Simulation summary

Task: estimate the DFT (PBEsol) result for monoclinic ScHOSe [P2_1/m] (remark: without LO-TO splitting).
Answer: top optical phonon 3407 cm⁻¹

Task: estimate the OFR2 result for CrPd2Ag [P4/mmm] (at 8 GPa).
Answer: density of states within about 0.2 eV of the Fermi level 0.673 states/eV per atom, mean Fermi velocity 3.690 10⁵ m/s, spin polarisation near the Fermi level 65.71 % and largest spin moment on one atom 3.335 μB

Measurements on MoS2 (P63/mmc) find an electron mass of 0.85 m_e (approximate, electron-doped surface layer, density of order 1e13 cm-2, ARPES).
Q: What does rev-vdW-DF2 give for 3R-MoS2?
A: The mean electron mass is 0.64 electron masses.

Task: estimate the optB88-vdW result for orthorhombic CrNb3 [Immm] (remark: doubtful: it includes the strain energy of another functional's geometry).
Answer: energy of formation 0.08 eV per atom

Q: What does mBJ give for monoclinic AlGa7N8 [Cm] (pressure: 8 GPa)?
A: The mean electron mass is 0.27 electron masses.

Task: estimate the PET-OMAD-S (machine-learned potential) result for hexagonal Al3Pd2 [P6_3/mmc].
Answer: volume 16.8 Å³ per atom

Q: What does DD-r2SCANH give for trigonal Hg2MgF6 [P-31m]?
A: The calculated smallest direct gap is 5.929 eV.

Task: estimate the r2SCAN+D3(BJ)+SOC result for beta-oxygen (O) (+2% equibiaxial strain in (0001), other strain components zero).
Answer: net moment 1.00 μB per atom

Q: What does HSE06 hybrid DFT give for Zr2GaB [R-3m]?
A: The volume is 17.7 Å³ per atom.

Q: What does PBEsol+DMFT give for tetragonal Ni2CoTi [P4/mmm] (under biaxial strain of -2% in the (001) plane)?
A: The calculated band gap is 0.00 eV.

Q: What does HSE06 hybrid DFT give for monoclinic Al4In2PSb5 [Cm]?
A: The calculated smallest direct gap is 1.028 eV.

Task: estimate the r2SCAN meta-GGA result for monoclinic Sn6AgNi2 [C2/m] (under biaxial strain of +0.75% in the (001) plane).
Answer: volume 21.8 Å³ per atom

Q: What does optPBE-vdW give for rhombohedral Co3Ti4 [R-3] (remark: doubtful: it includes the strain energy of another functional's geometry)?
A: The energy of formation is -0.32 eV per atom.

Q: What does HSE06 hybrid DFT give for monoclinic SnPb3SeTe2S [C2] (remark: doubtful: the cells may differ in a second way, such as a distortion that only some of them made, so their differences needn't come from the stated change)?
A: The calculated band gap is 0.65 eV.

Q: What does optPBE-vdW give for Fe7Co2 [P-3m1]?
A: The density of states within about 0.2 eV of the Fermi level is 0.554 states/eV per atom, the spin polarisation near the Fermi level is -4.44 % and the largest spin moment on one atom is 2.602 μB.

Q: What does DFT (PBEsol) give for trigonal Sn4Ni6Pd [P3m1]?
A: The volume is 14.8 Å³ per atom.

Task: estimate the HSE06 hybrid DFT result for tetragonal HgBa2Se2F2 [P-4m2].
Answer: calculated band gap 2.14 eV

Q: What does HSE06 hybrid DFT give for orthorhombic PdV4 [Fmmm]?
A: The volume is 13.4 Å³ per atom.

Task: estimate the r2SCAN meta-GGA result for MnPtZn2 [I4/mmm] (at 3 GPa).
Answer: bulk modulus 160 GPa

Task: estimate the r2SCAN meta-GGA result for K2Fe2AlGaH12 [C2] (+1.5% biaxial strain in the (001) plane).
Answer: mean electron mass 1.36 electron masses

Q: What does PET-OMAD-S+D3(BJ) (machine-learned potential) give for TlGeS3 [P-31m]?
A: The shear modulus (Hill average) is 17.81 GPa, the Young's modulus (Hill average) is 46.96 GPa, the elastic constant C11 is 96.13 GPa, the elastic constant C12 is 41.50 GPa, the elastic constant C13 is 20.76 GPa and the elastic constant C33 is 53.75 GPa.

Q: What does r2SCAN meta-GGA give for fluorite-type NiSi2 (remark: without LO-TO splitting)?
A: The top optical phonon is 333 cm⁻¹.

Task: estimate the SevenNet-l3i5 (machine-learned potential) result for orthorhombic Pd2IrTi3Ge2Si [Amm2].
Answer: lowest optical phonon at the zone centre (negative if imaginary) 63.82 cm⁻¹

Task: estimate the DFT (PBEsol) result for tetragonal PbS2 [P4/nmm] (cell parameters taken from NpS2).
Answer: mean distance to the nearest neighbour 2.673 Å and mean distance from the Pb site to its 9 nearest neighbours 2.830 Å